Simulation summary

BLYP gives Rh4AgCu in Amm2, orthorhombic a density of states within about 0.2 eV of the Fermi level of 1.695 states/eV per atom.
SCAN predicts that V3GeN in Cmcm (+3.6% biaxial strain in the (001) plane) has a density of states within about 0.2 eV of the Fermi level of 0.716 states/eV per atom.